DFT (PBEsol) predicts that LaNi2Ge2 (I4/mmm) has a density of states within about 0.2 eV of the Fermi level of 0.793 states/eV per atom, a Drude plasma energy (mean over directions) of 4.536 eV, a Drude plasma energy (in the basal plane) of 4.122 eV, a Drude plasma energy (along c) of 5.268 eV, a resistivity times mean free path, ρλ (mean over directions) of 11.55 10⁻¹⁶ Ω m² and a resistivity times mean free path, ρλ (in the basal plane) of 12.95 10⁻¹⁶ Ω m².

PBE+D3(BJ)+U gives CuCd2GaS4 (No. 121) a mean electron effective mass of 0.13 electron masses.